Computed values

* ordered TiGa0.75Al0.25 (space group Pmmm): r2SCAN meta-GGA atomic volume 16 A^3/atom
* barium strontium gold iodide BaSrAuI (space group R3m): r2SCAN+rVV10 shifted to the HSE06 gap n_o(589 nm) 0.96, refractive index for 589 nm light polarised parallel to the c-axis 2.23